r²SCAN run on CsCl-type VFe, (110) facet, terminated by VFe over VFe finished: surface energy = 2.41 J/m2
r2SCAN+rVV10 run on AgCuZrTe3 (space group C2/m), (40-1) facet, terminated by Te over Cu and Te finished: surface energy = 0.35 J/m2